Simulation summary

| crystal | case | theory | remark | equilibrium charge state with EF = E_VBM of Si₀.₇₅Ge₀.₂₅ [e] | stable defect charge state at EF = EC of Si₀.₇₅Ge₀.₂₅ [e] |
|---|---|---|---|---|---|
| N dangling bond (backed by two Si) near the interface of nitrided SiO2 on Si0.75Ge0.25(110) strained to Si | depth in Si₀.₇₅Ge₀.₂₅ = 0.2 Å, relative to interface 2 | DFT-HSE06 | one site in one model; shallow levels aren't counted; the defect moves or rebonds away from this site | 1 | 0.00 |
| H_i near the pseudomorphic Si₀.₇₅Ge₀.₂₅/Si(001) interface | 4.1 Å into the Si from interface 1, bonded to 2 Si at charge +1, bonded to 1 Si at charge -1 | HISS | one site in one model; shallow levels aren't counted; its depth differs with its charge | 1 | -1 |
| near-interfacial H_i defect in a heterostructure of HfO₂/SiO₂ on Si₀.₇₅Ge₀.₂₅(001) epitaxially strained to Si | 0.6 Å into the amorphous SiO2 from interface 4, the lower (001) face of Si0.75Ge0.25 against SiO2, bonded to 2 Si at charge +1, bonded to 1 Si at charge -1 | TASK | one site in one model; shallow levels aren't counted; a lower state of another sort isn't counted; its depth differs with its charge | 0.00 | -1 |